Q: What does LAK on r2SCAN geometries give for an O atom (bonded to 3 In and 1 Ga; 3.89 Å from the defect) at interstitial H (charge +1; as a hydroxyl; nearest metals Zn at 2.3 Å, Ga at 2.4 Å, Zn at 2.4 Å, In at 2.6 Å and Zn at 2.7 Å) in amorphous InGaZnO4 (cooled at 3 K/ps) (remark: such values missed their lab check; a learned potential made the glass)?
A: The ¹⁷O C_Q is -2.82 MHz.